formula	symmetry	case	method	remark	result
tetragonal BaZnSi3	I-4m2, No. 119	on the lattice of BaZnAl3	WC	-	density of states within about 0.2 eV of the Fermi level 0.419 states/eV per atom
trigonal TaMoS3Te	P3m1, No. 156	-2% biaxial strain in the (0001) plane	rVV10	doubtful: two programs disagree under rVV10	density of states within about 0.2 eV of the Fermi level 0.763 states/eV per atom; largest spin moment on one atom 0.000 μB; energy relative to the unstrained cell 8.022 meV/atom